Crystal; Case; Method; Remark; Result
bond scission of adsorbed CH3C(CH2)CHC(CH3)CH2O that gives CH3C(CH)CHC(CH3)CH2O* and H* on ruthenium (10-11); -; r2SCAN+rVV10//rev-vdW-DF2; not checked against measurements; ΔE of reaction with adsorbates at infinite separation -0.61 eV
the reaction AlH2I* → AlH2* + I* on Al/Ni-terminated NiAl(110); -; r2SCAN+rVV10//rev-vdW-DF2; this method puts whole depositions too far uphill; ΔE of reaction with adsorbates at infinite separation -0.16 eV
SiOCH, modeled as methylated amorphous SiO2 with 2.8 Si-CH3 and 1.4 OH per nm²; reaction O-H* + AlEt3 → O-AlEt2* + C2H6 (AlEt3 = triethylaluminium), A = 1.45 nm² per cell; ωB97M-V//r2SCAN+rVV10 with a CCSD(T) cluster correction; "not checked against measurements; one patch of a glass that a learned potential made; the slab may have a lower form"; "adsorbed-product state energy with respect to the isolated reactants -2.67 eV; overall energy change of reaction from isolated reactants to isolated products -2.21 eV; reaction energy for desorption of the gaseous product 0.46 eV"
NH2/NH-terminated amorphous Si3N4 (4.3 NH2/nm², 4.3 NH/nm²); "reaction N-H* + Ru(tmm)(CO)3 → N-Ru(CO)3(tmm·H)* (Ru(tmm)(CO)3 = tricarbonyl(trimethylenemethane)ruthenium) at a full inhibitor layer of butylamine (bound by BuNH2 → C4H11N*; 1.7 per nm²), A = 1.16 nm² per cell"; rev-vdW-DF2//r2SCAN+rVV10; "not checked against measurements; its edge-sharing tetrahedra may be unusually reactive; one patch of a glass that a learned potential made; other bonds change too; the slab has a lower form"; adsorbed-product state energy with respect to the isolated reactants -0.67 eV
bond scission of adsorbed HCHO that gives HCO* and H* on iridium (211); -; RPBE//rev-vdW-DF2; not checked against measurements; ΔE of reaction with adsorbates at infinite separation -0.64 eV
CH3CH2OH(a) → CH3CHOH(a) + H(a) on the Mo(110) surface with a preadsorbed bromine density of 5.3 atoms/nm²; in-plane cell area 1.12 nm²; rev-vdW-DF2; "not checked against measurements; the layer rearranges into a higher form than its reference, and a lower one may exist"; ΔE of reaction with adsorbates at infinite separation 0.08 eV
clean W(110); "reaction Hf(OtBu)4 → C16H35HfO4* + H* (by C-H scission; Hf(OtBu)4 = tetrakis(tert-butoxo)hafnium) at a full inhibitor layer of butanethiol (bound by BuSH → C4H9* + S* + ½ H2; 2.7 per nm²), A = 1.48 nm² per cell"; r2SCAN+rVV10; "not checked against measurements; the inhibitors move aside, over an unknown barrier"; adsorbed-product state energy with respect to the isolated reactants -0.10 eV
bond scission of adsorbed CH3CO that gives CH3C* and O* on rhodium (211); -; RPBE//rev-vdW-DF2; not checked against measurements; ΔE of reaction with adsorbates at infinite separation -0.05 eV
bare TiN(100); "reaction CHO2* → H* + CO2 at a full inhibitor layer of HCOOH (bound by HCOOH → CHO2* + ½ H2; 5.6 per nm²), 1.78 nm² cell"; r2SCAN+rVV10; this method missed its lab check on layers' densities and losses; "reaction energy to the adsorbed products 2.14 eV; reaction energy to the separated products 2.91 eV; reaction energy for desorption of the gaseous product 0.77 eV"
amorphous HfO2 with 6.7 OH per nm²; "reaction C4H12NSi* + H2 → C4H13NSi + H* at a full inhibitor layer of bis(dimethylamino)dimethylsilane (bound by SiMe2(NMe2)2 + H* → SiC4H12N* + C2H7N; 1.7 per nm²), 1.19 nm² cell"; rev-vdW-DF2//r2SCAN+rVV10; "r2SCAN+rVV10 missed its lab check on layers' densities and losses; one patch of a glass that a learned potential made"; overall energy change of reaction from isolated reactants to isolated products 1.90 eV
reaction Cu(hfac)(cod)* + H* → Cu(cod)* + Hhfac* on Cu(111); Hhfac: hexafluoroacetylacetone (enol), cod: 1,5-cyclooctadiene, hfac: hexafluoroacetylacetonate; RPBE//rev-vdW-DF2; this method puts whole depositions too far uphill; ΔE of reaction with adsorbates at infinite separation -0.38 eV
Al(CH3)2BrCl(ads) → Al(CH3)2Br(ads) + Cl(ads) on Al-terminated Al3Ta(110); -; optB88-vdW//rev-vdW-DF2; this method puts whole depositions too far uphill; ΔE of reaction with adsorbates at infinite separation -0.08 eV
CH3C(CH)N* + O* -> CH3C(C)N* + OH* on Co (0001); -; RPBE//rev-vdW-DF2; not checked against measurements; ΔE of reaction with adsorbates at infinite separation 0.37 eV
decomposition of chemisorbed or physisorbed SiHCH2CHCH2 to surface-bound SiCH2CHCH2 and H on Co/Si-terminated CoSi2(110); -; RPBE//rev-vdW-DF2; "not checked against measurements; the surface itself rearranges"; ΔE of reaction with adsorbates at infinite separation 0.00 eV
the reaction AlH3* → AlH2* + H* on Al-terminated θ-CuAl2(001); -; optB88-vdW//rev-vdW-DF2; this method puts whole depositions too far uphill; ΔE of reaction with adsorbates at infinite separation 0.15 eV
porous organosilicate glass (SiCOH) with a CH3:Si ratio of 2:3 (Si27C18O45H54 model); reaction Si-CH3 + H2O → Si-OH + CH4 of one molecule with one Si-CH3 bond, lowest identified by screening such bonds; rev-vdW-DF2 on r2SCAN+rVV10 geometries; "the same calculation in r2SCAN+rVV10 missed its lab check on reaction energies; the glass is a bond-switching model"; reaction energy ΔE (from the isolated molecule and bare glass, byproduct released as gas, negative if favorable) -1.17 eV